First-principles data

With GGA-PBE, we obtain for InAlN2 (space group P3m1, No. 156) (on the lattice of GaAlN2) an electron effective mass of 0.21 m₀.
With GGA-PBE, we obtain for LiMnAsO4 (space group Pnma) (+1% uniaxial strain along [001], other dimensions held) (remark: not the ground state) an electron effective mass of 0.42 m₀.
With GGA-PBE, we obtain for Al3AsSb2 (space group P3m1) an electron effective mass of 0.10 m₀.
With GGA-PBE, we obtain for Sc2InAlN4 (space group R-3m, No. 166) (+1.2% biaxial strain in the (0001) plane) an electron effective mass of 0.52 m₀.